GW (G0W0 from r2SCAN) gives orthorhombic BSe (space group #42) a computed smallest direct gap of 4.305 eV.
r2SCAN+D4 predicts that a sheet of In3Ga3SeTe5 (space group Cm) (2 layers) has a computed smallest direct gap of 1.503 eV.
SG4 predicts that monoclinic Ti2GeO6 (space group #15) has a computed smallest direct gap of 3.817 eV.
r²SCAN gives the (100) facet of tetragonal Li2MgTiO4 (space group #119) (4.0 Å thick film) a computed smallest direct gap of 4.144 eV.
HSE predicts that tetragonal CdZnS2 (space group #115) has a computed smallest direct gap of 2.501 eV.
r2SCAN+D3(BJ) predicts that monoclinic WMo2Se4Te2 (space group #8) has a computed smallest direct gap of 1.446 eV.
HSE06+D3 predicts that MoSSe (space group Pmma) has a computed smallest direct gap of 1.846 eV.
HISS predicts that monoclinic BeZnS2 (space group #8) has a computed smallest direct gap of 4.916 eV and a hole eff. mass (directional harmonic avg.) of 0.484 m₀.